Calculated properties

Ca2Rh2AsP [Pmc21]
functional: r2SCAN
intensity reflection coefficient at 450 nm: 50 %
intensity reflection coefficient at 550 nm: 49 %
intensity reflection coefficient at 633 nm: 43 %
intensity reflection coefficient at 650 nm: 43 %

Sc2AgZn [Fm-3m, #225]
functional: r2SCAN
average volume per atom: 19.3 Å³ per atom

ZnInAsTe [R3m, #160]
functional: r2SCAN+rVV10
hydrostatic pressure coefficient of the energy gap: 81.0 meV/GPa
calculated bandgap volume deformation potential α_V: -4.51 eV
calculated dE_g^dir/d ln V: -4.51 eV
bulk modulus −V(∂P/∂V): 55.7 GPa

Mg2Co5SnB2 [P4/mbm, #127]
functional: r2SCAN
net spin moment: 0.01 μB per atom

BaIn2As2 [P63/mmc, #194]
functional: r2SCAN+rVV10
solar absorptance of an opaque sample: 62 %
daylight transmission at 10 nm thickness: 33 %
hyperbolic bandwidth: 0.00 eV
average imaginary part of the interband relative permittivity (800–2500 nm): 1.6

Mg2Si5N8 [Cc]
functional: r2SCAN
effective hole mass parallel to b: 1.7 m_e
hole effective mass at 34 degrees from the direction perpendicular to the bc plane: 2.2 m_e
hole band mass in a direction inclined at 34° to [001]: 12 m_e

C12H32CuF2N4O4 [P-1, #2]
functional: r2SCAN+rVV10 shifted to the HSE06 gap
n(0): 1.57
ε_inf: 2.47
refractive index n (λ = 589 nm): 1.59
long-wavelength birefringence: 0.034
double refraction for 589 nm light: 0.040
Abbe number V_d: 62

SrAcAgTe3 [P21/m, #11]
functional: r2SCAN+rVV10
average volume per atom: 35.4 Å³ per atom

Ca2Ir3CuGe4 [P-4m2, #115]
functional: r2SCAN
Ir 5d PDOS per atom integrated over occupied states: 8.2
normalized first moment of the occupied Ir 5d projected density of states about E_F: -3.05 eV
Cu 3d PDOS per atom integrated over occupied states: 9.7
normalized first moment of the occupied Cu 3d projected density of states about E_F: -3.49 eV
Ge 4s PDOS per atom integrated over occupied states: 1.5
normalized first moment of the occupied Ge 4s projected density of states about E_F: -9.41 eV

CsRb2I3 [P-3m1, #164]
functional: r2SCAN+rVV10 shifted to the HSE06 gap
n(0): 1.70
ε_inf: 2.89
refractive index n (λ = 589 nm): 1.74
long-wavelength birefringence: 0.002
double refraction for 589 nm light: 0.002
Abbe number V_d: 27

Tb2Pd2In [P4/mbm]
functional: r2SCAN
average Bader volume per Tb atom: 17.2 Å³
average Bader volume per Pd atom: 24.1 Å³
average Bader volume per In atom: 27.2 Å³

LaPt4Zn6 [P-6m2, #187]
functional: r2SCAN
calculated SOC-corrected band gap: 0.00 eV

Mg2ZrIn3 [Cmmm, #65]
functional: r2SCAN
ρλ product along the least favorable axis: 25.7 ×10⁻¹⁶ Ω m²

CuAuO2 [P63/mmc, #194]
functional: r2SCAN
⟨μ_spin(Cu)⟩ including induced moments: 1.67 μ_B

Mg2Si [P-62m]
functional: r2SCAN
first-neighbor distance r(Mg–Si): 2.65 Å

Zn4Ta2O9 [Pbcn, #60]
functional: r2SCAN
electron DOS effective mass: 0.59 m_e
effective density of states at the conduction band edge at 300 K: 1.2e+19 cm⁻³
energy separation between the two lowest conduction bands: 0.18 eV
hole effective mass m_p*: 1.7 m_e
hole density-of-states effective mass: 2.6 m_e
valence band effective density of states N_v at 300 K: 1e+20 cm⁻³

Ca2Au3Al5 [Cmc21, #36]
functional: r2SCAN
compression modulus: 87 GPa

HfNbSi2 [Pmc21, #26]
functional: r2SCAN
enthalpy of formation: -0.72 eV atom⁻¹

La4CO3 [Cmmm]
functional: r2SCAN
remark: metallic, and in good metals electrons carry most of the heat
electronic thermal conductivity LσT at 300 K (Wiedemann–Franz): 28 W/mK
ratio of bulk to shear moduli (K/G): 1.91
longitudinal acoustic velocity: 5.44 km s⁻¹
transverse sound velocity: 3.02 km s⁻¹
v_m: 3.36 km s⁻¹
θ_D: 382 K
minimum lattice thermal conductivity κ_min: 0.93 W/mK

Zr6NiSb2 [P-62m]
functional: r2SCAN
enthalpy of formation: -0.65 eV atom⁻¹

AuSbO4 [Cmmm]
functional: r2SCAN+rVV10
electric field gradient (EFG) V_zz at antimony nuclei: -17.9 ×10²¹ V/m²
(V_xx − V_yy)/V_zz at the Sb site: 0.98
Sb quadrupolar coupling constant C_Q (absolute value): 235 MHz
highest nuclear quadrupole resonance frequency of antimony: 62.3 MHz

Rb2CaPaTe4 [P2/m, #10]
functional: r2SCAN+rVV10
average Bader volume per Rb atom: 30.0 Å³
average Bader volume per Ca atom: 15.0 Å³
average Bader volume per Pa atom: 23.8 Å³
average Bader volume per Te atom: 51.8 Å³

RhPd4Ag [Fddd, #70]
functional: r2SCAN
plasma frequency: 4.11 eV
Fermi velocity v_F (rms): 3.88 ×10⁵ m/s
resistivity–mean free path product (ρλ): 14.0 ×10⁻¹⁶ Ω m²
min. plasma freq.: 3.52 eV
maximum plasma frequency: 4.86 eV
resistivity × MFP along the best axis: 9.94 ×10⁻¹⁶ Ω m²

TiIr [Pm-3m, #221]
functional: r2SCAN
volume-normalized absorption cross section of a small nanosphere in water (400–700 nm): 9.1 μm²/μm³
volume-normalized absorption cross section of a small nanosphere in water (700–1350 nm): 7.3 μm²/μm³

Ba2MgHfS5 [Cmc21, #36]
functional: r2SCAN+rVV10
hydrostatic pressure coefficient of the energy gap: -75.3 meV/GPa
calculated bandgap volume deformation potential α_V: 3.56 eV
calculated dE_g^dir/d ln V: 3.14 eV
bulk modulus −V(∂P/∂V): 47.2 GPa

Cu4Au3Ga4 [P1]
functional: r2SCAN
plasma frequency: 5.94 eV
Fermi velocity v_F (rms): 8.67 ×10⁵ m/s
resistivity–mean free path product (ρλ): 13.0 ×10⁻¹⁶ Ω m²
min. plasma freq.: 5.16 eV
maximum plasma frequency: 6.64 eV
resistivity × MFP along the best axis: 10.5 ×10⁻¹⁶ Ω m²

Pb2Sn3S8 [C2/m]
functional: r2SCAN+rVV10
average volume per atom: 25.4 Å³ per atom

Ba7In4 [P-6m2, #187]
functional: r2SCAN
N(E_F): 0.61 per eV per atom

Y4ZnPTe2 [P2/m]
functional: r2SCAN+rVV10
Y 4d PDOS per atom integrated over occupied states: 2.2
Zn 3d PDOS per atom integrated over occupied states: 9.9
normalized first moment of the occupied Zn 3d projected density of states about E_F: -7.16 eV
P 3p PDOS per atom integrated over occupied states: 4.0
normalized first moment of the occupied P 3p projected density of states about E_F: -2.99 eV
Te 5s PDOS per atom integrated over occupied states: 1.6

La5Zn2Al [I4/mcm, #140]
functional: r2SCAN
Al 3p PDOS per atom integrated over occupied states: 2.1
normalized first moment of the occupied Al 3p projected density of states about E_F: -1.22 eV

GeNb3Te6 [Pnma, #62]
functional: r2SCAN+rVV10
C11: 131 GPa
C12: 9.9 GPa
C13: 31.9 GPa
C22: 42.6 GPa
C23: 10.9 GPa
C33: 119 GPa

BiSb3Te6 [P21/m]
functional: r2SCAN+rVV10
C46: 7.3 GPa